Computed values

According to DFT (PBEsol), TeSe (P1, #1) (67% unlike-species pairs, P1 ordering) has an energy per atom referenced to the C2-ordered phase with 100% unlike pairs of 5.253 meV atom⁻¹.

At the SevenNet-0+D3(BJ) (machine-learned potential) level, MgZnAs2O7 (C2, #5) (33% unlike-species pairs, C2 ordering) (remark: doubtful: the cells may differ in a second way, such as a distortion that only some of them made, so their differences needn't come from the stated change) shows an energy per atom referenced to the C2-ordered phase with 100% unlike pairs of 1.202 meV atom⁻¹.